Calculations on an O atom (neighbours Ga at 1.83 Å (which has 4 O), In at 2.09 Å (5 O), In at 2.15 Å (5 O); 3.02 Å from the defect) at an O vacancy (charge 0; the missing O was bonded to 3 In and 1 Ga; nearest metals Ga at 1.5 Å, In at 1.8 Å, In at 2.4 Å, In at 3.3 Å and Ga at 3.3 Å) in amorphous oxide of In and Ga in the atomic ratio 3:1 (broadening width 1 eV, energies corrected to reproduce the experimental peak in ZnO) with r2SCAN with half a core hole (remark: such values missed their lab check; a learned potential made the glass) yield an oxygen K-edge XAS onset (0.25 Mb cross-section threshold) of 531.30 eV, an E_centroid (O K-edge XAS, 528–548 eV) of 538.49 eV, an O K-edge XANES peak energy (peak 1 of 3) of 534.1 eV, an O K-edge photoabsorption peak location (no. 2 of 3) of 537.2 eV and an O K-edge absorption peak energy (3rd of 3 peaks) of 544.6 eV.
With DFT (r2SCAN), we obtain for an In atom (bonded to 6 O; 3.91 Å from the defect) at an O vacancy (charge 0; the missing O was bonded to 2 In and 1 Zn; nearest metals In at 1.7 Å, Zn at 1.7 Å, In at 1.8 Å, Zn at 3.4 Å and Zn at 3.5 Å) in amorphous In-Zn oxide (In:Zn = 1:1) (remark: such values missed their lab check, which had only other elements; a learned potential made the glass) a quadrupole coupling constant C_Q of ¹¹⁵In of -159 MHz and a quadrupolar asymmetry of 0.73.
Calculations on a freestanding 1.23-nm-thick (111)-oriented thin film of CoSi2 [No. 225] (12-atomic-layer slab, both surfaces Si-terminated, unrelaxed spacing of 0.77 Å to the subsurface Co layer, ordered O adlayer (8.2 atoms/nm²) on the top surface, T = 300 K, transport along [1-21]) with DFT (r2SCAN) (remark: not checked against measurements) yield a width-normalised Sharvin conductance GSh/W of 11.3 G₀/nm, a conductance per unit cross-section in the ballistic limit of 0.713 ×10¹⁵ S/m², an area-normalized ballistic conductance relative to bulk of 0.878, a CRTA conductivity divided by the bulk value at identical τ of 0.605 and a ballistic conductance ratio G/G_clean (same crystallographic direction) of 0.838.
Calculations on the band of the rock of CH3 bonded to N (mixed with the bend of OH bonded to Si; the 2nd highest in wavenumber of 4 such; one mode per cell) at the reacting site after the step O-H* + O-Hf(C5H5)(NMe2)2* → (O)2Hf(C5H5)(NMe2)* + HNMe2 (earlier: HfCp(NMe2)3 binds at O-H and loses NMe2 as HNMe2) on a-SiO2 surface at a coverage of 4.1 OH/nm² (cell area 1.5 nm²) with rev-vdW-DF2 (remark: such values missed their lab check in r2SCAN+rVV10; one small patch, and a learned potential made the glass; the product may have lower forms) yield a harmonic frequency ω of 1123 1/cm.
With r2SCAN with HSE06 band edges, we obtain for interstitial Mn in wurtzite ZnO [P63mc] (remark: a lower state may be missing; less sure for a partly filled d or f shell; a charge may not be stable; an unsure finite-size correction; the host's gap may be too narrow) a (3+/4+) level relative to the valence band maximum of 0.15 eV and a (3+/4+) level's depth below the conduction band minimum of 2.39 eV.
With DFT (PBEsol), we obtain for ZrO2:Ti (Pca2₁, Ti on 12.5% of cation sites) (0 GPa, Zr28Ti4O64 quasirandom supercell, single configuration) (remark: not checked against measurements) a unit-cell edge length a of 5.241 angstrom, a lattice parameter b of 5.007 angstrom and a c-axis length of 5.042 angstrom.
Calculations on Al0.75Sc0.25N (wurtzite), Y content 16.7% of cation sites (film orientation (0001), 0% biaxial strain, single quasi-random Al28Sc12Y8N48 supercell, mono-domain) with DFT (LDA) (remark: not checked against measurements) yield a piezoelectric tensor component e33 of 2.87 C/m2, a piezoelectric tensor component e31 of -0.83 C/m2, a piezoelectric tensor component e15 of -0.32 C/m2 and an e31,f of -3.01 C/m2.
With DFT (r2SCAN), we obtain for Pt_Al-V_Al pair in Al2Pt [No. 225] (remark: this method missed its lab check on diffusion in compounds; its lowest form is 2 × Al vacancy plus Pt interstitial; a lower path may exist) a diffusion energy barrier of 1.65 eV, an activation energy for diffusion (formation + migration), stoichiometric crystal at 300 °C of 5.61 eV and a migration barrier relative to the lowest metastable state along the path of 0.89 eV.
With DFT (r2SCAN), we obtain for Be-substituted GaAs (F-43m, Ga-site dopant fraction 6.25%, dopant concentration 1.4×10²¹ cm⁻³) (regularly spaced neutral dopants, constrained to the pristine r2SCAN cell, no SO coupling) (remark: not checked against measurements) a change in VBM energy due to doping, with the host atom cores as reference of 0.080 eV, a band-unfolding weight of the VBM state of 99 %, a Be contribution to the valence band maximum of 1.0 %, a doping-induced conduction band edge shift (aligned at the host cores) of 0.157 eV, an unfolded weight at the conduction band edge Ec of 98 % and a CBM weight on Be of 1.4 %.
With r2SCAN + a Boltzmann size-effect model, we obtain for CaPt5 [P6/mmm] ((0001) top surface, current along [11-20], single crystal with fully diffuse surfaces) (remark: not checked against measurements; its bulk resistivity comes from a calculation that missed its lab check) a square-wire resistivity at 295 K and 5 nm linewidth of 43.5 uOhm cm, a square-wire resistivity at 295 K and 10 nm linewidth of 32.0 uOhm cm and a square-wire resistivity at 295 K and 20 nm linewidth of 26.1 uOhm cm.
With hybrid DFT (HSE06), we obtain for an O_i-O_i pair in monoclinic O2Zr (charge +1, spin 1/2, about C1 symmetry, nucleus: O with 3 Zr at 2.06 to 2.14 Å and 1 O at 2.28 Å, 2.28 Å from the atom with the most spin) a ¹⁷O HFC principal value Aii (lowest in magnitude) of -5.08 MHz, an intermediate-magnitude principal value of the ¹⁷O hyperfine tensor of -5.48 MHz, a ¹⁷O A-tensor eigenvalue of largest magnitude of -59.9 MHz and a core-polarization contribution to the ¹⁷O isotropic hyperfine coupling constant of 15.4 MHz.
Calculations on the gas-phase abstraction Pt(CH3)2(cod) + OH → Pt(cyclo[CH2CH2CHCHCH2CHCHCH])(CH3)2 + H2O (cod: 1,5-cyclooctadiene) with PW6B95-D3(BJ)//ωB97X-D3(BJ) (remark: the same calculation in ωB97M-V missed its lab check on transition metals' reaction enthalpies) yield an enthalpy of reaction at 298 K of -123.1 kJ/mol.